{"formula": "silicon-I", "case": "tellurium–aluminum defect pair (TeSi–AlSi), net spin moment: 0 μB for charge +1, 1 μB for charge 0", "xc": "HSE06 hybrid DFT", "remark": "depends on the cell's size; such barriers missed their lab check, and real ones can be far lower", "classical capture barrier from the configuration-coordinate curves (electron capture at charge +1) [eV]": 0.05, "Marcus capture barrier (electron capture at charge +1) [eV]": 0.02}
{"formula": "HZO", "sg": "Pc", "case": "nitrogen interstitial defect (Nᵢ), total magnetic moment 0 μB for q = +3 and 1 μB for q = +2, metastable configuration at q = +3", "xc": "HISS", "remark": "the host also self-traps holes; such barriers missed their lab check, and real ones can be far lower", "classical capture barrier from the configuration-coordinate curves (hole capture at charge +2) [eV]": 0.00, "Marcus capture barrier (hole capture at charge +2) [eV]": 0.00}